DFT results

Task: estimate the rev-vdW-DF2 result for CaFe2Al3 (P4/mmm) (shear strain of +2.25% between the [110] and [001] directions).
Answer: density of states within about 0.2 eV of the Fermi level 0.932 states/eV per atom, spin polarisation near the Fermi level -55.78 %, largest spin moment on one atom 0.542 μB, energy relative to the unstrained cell 1.984 meV/atom and shear stress 1.875 GPa

Q: What does DFT (r2SCAN) give for BaRaSe2 (Pmmn) (2 + 2 superlattice)?
A: The hole mass (harmonic mean over directions) is 0.530 m_e.

Task: estimate the HISS result for Ti3NbCN3 (P4mm).
Answer: density of states within about 0.2 eV of the Fermi level 0.289 states/eV per atom

Q: What does PBEsol+SOC give for VFeBi (P63/mmc)?
A: The density of states within about 0.2 eV of the Fermi level is 1.379 states/eV per atom and the largest orbital moment on one atom, in size is 0.046 μB.

Q: What does DFT (LDA) give for In4PAs3 (I-42m) (remark: without LO-TO splitting)?
A: The highest zone-center phonon is 310 cm⁻¹.

Q: What does DFT-PBEsol give for Mo4N3 (R-3m)?
A: The formation energy is -0.3 eV per atom.

Q: What does SG4 give for BaRhIrSi2 (I-4m2) (remark: without LO-TO splitting)?
A: The highest zone-center phonon is 375 cm⁻¹.

Task: estimate the vdW-DF-cx result for YMg5Pd3Zn3 (Imm2) (remark: doubtful: it includes the strain energy of another functional's geometry).
Answer: formation energy -0.4 eV per atom

Q: What does HSE12s give for In2Te5 (I4/m) (-4.5% biaxial strain in the (001) plane)?
A: The calculated band gap is 1.2 eV.

Q: What does PET-OMat-S (machine-learned potential) give for BaRhNiGa2 (I-4m2)?
A: The bulk modulus is 53 GPa.

Task: estimate the rVV10 result for Mo2SSeTe2 (R3m).
Answer: volume 23 Å³ per atom

Task: estimate the DFT-PBEsol result for TiW2Co (Imm2).
Answer: volume 14 Å³ per atom